Compound & Symmetry & Case & Functional & Remark & Result & experimental value \\
\hline
Be2CdZnTe2Se2 & Cm & - & r²SCAN & doubtful & orientationally averaged effective hole mass (harmonic average) 0.378 m_e & - \\
ScVAs2Br2 & Pm & - & PBE+D3(BJ) & doubtful & orientationally averaged effective hole mass (harmonic average) 2.088 m_e & - \\
Ga4AlAs4Sb & Cm & - & r²SCAN & - & orientationally averaged effective hole mass (harmonic average) 0.150 m_e & - \\
Zr2SiGeO8 & Pmmm & - & GGA-PBEsol & - & orientationally averaged effective hole mass (harmonic average) 2.382 m_e & - \\
SbPbAsO6 & P312 & - & GGA-PBE & - & orientationally averaged effective hole mass (harmonic average) 0.677 m_e; Hill-averaged shear modulus G$_{H}$ 46.32 GPa; E$_{VRH}$ 120.4 GPa; elastic stiffness c11 223.8 GPa; elastic stiffness c12 103.0 GPa & - \\
TiSiCO$_{6}$ & P2 & - & GGA-PBEsol & doubtful & orientationally averaged effective hole mass (harmonic average) 1.947 m_e & - \\
monoclinic In4TeSeS2 & Pm & - & LDA & doubtful: the gap is so narrow that the bands may be inverted & orientationally averaged effective hole mass (harmonic average) 0.198 m_e & - \\
Zn$_{2}$ScGa$_{3}$O$_{8}$ & R-3m & - & GGA-PBE & - & orientationally averaged effective hole mass (harmonic average) 1.557 m_e; Hill-averaged shear modulus G$_{H}$ 72.43 GPa; E$_{VRH}$ 188.8 GPa; highest phonon frequency at q = 0 for the cell used in the calculation 645.2 cm-1; ΔE$_{mix}$ vs. Fd-3m ZnGa$_{2}$O$_{4}$ and Fd-3m ZnSc$_{2}$O$_{4}$ 23.88 meV/atom; polycrystalline Poisson's ratio ν (Hill average) 0.303 & - \\
TiSiC$_{2}$ & P6$_{3}$mc & - & GGA-PBEsol & - & orientationally averaged effective hole mass (harmonic average) 0.694 m_e; Hill-averaged shear modulus G$_{H}$ 76.35 GPa; E$_{VRH}$ 201.6 GPa; elastic stiffness c11 344.4 GPa; elastic stiffness c12 124.8 GPa & - \\
GaAlInP$_{2}$As & Cm & - & LAK & - & orientationally averaged effective hole mass (harmonic average) 0.279 m_e & - \\
MgCl2 & Pmma & sheet, 3 layers & TPSS & - & orientationally averaged effective hole mass (harmonic average) 1.070 m_e & - \\
SnPtS4 & P2/m & - & WC & - & orientationally averaged effective hole mass (harmonic average) 0.424 m_e & - \\
WMo$_{3}$Te$_{5}$Se$_{3}$ & Pm & - & r²SCAN+rVV10 & - & orientationally averaged effective hole mass (harmonic average) 1.443 m_e & - \\
Li$_{4}$AlGa$_{3}$C$_{4}$ & P-43m & - & GGA-PBEsol & - & orientationally averaged effective hole mass (harmonic average) 0.410 m_e; Hill-averaged shear modulus G$_{H}$ 128.4 GPa; E$_{VRH}$ 289.6 GPa; highest phonon frequency at q = 0 for the cell used in the calculation 628.2 cm-1; ΔE$_{mix}$ vs. F-43m LiGaC and F-43m LiAlC 1.035 meV/atom; polycrystalline Poisson's ratio ν (Hill average) 0.128 & - \\
MgCd4HgSe6 & Cm & - & r²SCAN & - & orientationally averaged effective hole mass (harmonic average) 0.290 m_e & - \\
LaYAl$_{2}$O$_{6}$ & R32 & - & GGA-PBE & doubtful & orientationally averaged effective hole mass (harmonic average) 1.006 m_e & - \\
KYCdAs$_{2}$ & Cmc2$_{1}$ & - & AM05 & - & orientationally averaged effective hole mass (harmonic average) 0.362 m_e & - \\
Cd$_{2}$GeSiO$_{6}$ & P2$_{1}$/c & - & mBJ & - & orientationally averaged effective hole mass (harmonic average) 1.716 m_e & - \\
SnGe2SiO8 & P-1 & - & r²SCAN+D3(BJ) & - & orientationally averaged effective hole mass (harmonic average) 1.347 m_e; ΔE$_{mix}$ vs. C2/m Ge$_{3}$SiO$_{8}$ and C2/m Sn$_{3}$SiO$_{8}$ 30.27 meV/atom & - \\
ZrPtS$_{2}$Se$_{2}$ & Pm & - & r²SCAN+D3(BJ) & - & orientationally averaged effective hole mass (harmonic average) 0.762 m_e & - \\
In3Ga2Al3N8 & Cm & - & GGA-PBEsol & - & orientationally averaged effective hole mass (harmonic average) 0.379 m_e & - \\
BiSbSeTe$_{2}$ & R3m & - & r²SCAN+rVV10 & - & orientationally averaged effective hole mass (harmonic average) 0.074 m_e & - \\
beta-InSe & P6$_{3}$/mmc & - & rVV10 & doubtful: the gap is so narrow that the bands may be inverted & orientationally averaged effective hole mass (harmonic average) 0.091 m_e & InSe (hexagonal): hole mass = 0.5 m_e (in the basal plane) \\
Zn6WTeN8 & Pm & - & GGA-PBEsol & - & orientationally averaged effective hole mass (harmonic average) 0.994 m_e; ΔE$_{mix}$ vs. Pmn21 Zn$_{3}$WN$_{4}$ and Pmn21 Zn$_{3}$TeN$_{4}$ 3.239 meV/atom & - \\
Cu$_{3}$TaSeS$_{3}$ & R3m & - & rSCAN & - & orientationally averaged effective hole mass (harmonic average) 0.795 m_e & - \\
ZrSiC$_{2}$ & P6$_{3}$mc & - & GGA-PBEsol & - & orientationally averaged effective hole mass (harmonic average) 0.207 m_e; Hill-averaged shear modulus G$_{H}$ 42.81 GPa; E$_{VRH}$ 118.2 GPa; elastic stiffness c11 272.8 GPa; elastic stiffness c12 97.71 GPa & - \\
CdTeMoO6 & P-421m & sheet, 1 layer & GGA-PBE & doubtful & orientationally averaged effective hole mass (harmonic average) 2.410 m_e & - \\
ordered AlAs$_{0.25}$Sb$_{0.75}$ & R3m & - & GGA-PBEsol & - & orientationally averaged effective hole mass (harmonic average) 0.187 m_e & - \\
orthorhombic SiP & - & 2D slab, 2-layer-thick film & r²SCAN+D3(BJ) & - & orientationally averaged effective hole mass (harmonic average) 2.067 m_e & - \\
2H-WSSe & - & 2D slab, 2-layer-thick film & GGA-PBE & - & orientationally averaged effective hole mass (harmonic average) 1.027 m_e & - \\
BaSrCd2As4O14 & P1 & - & GGA-PBEsol & doubtful & orientationally averaged effective hole mass (harmonic average) 2.388 m_e & - \\
rhombohedral Bi$_{2}$Te$_{3}$ & R-3m & 2D slab, 2-layer-thick film & r²SCAN+D3(BJ) & doubtful & orientationally averaged effective hole mass (harmonic average) 3.272 m_e & - \\